triclinic ordered GeSe0.5S1.5 (P1, triclinic) by LDA (remark: doubtful) => harmonic average of the effective mass of holes over crystal directions 2.041 m₀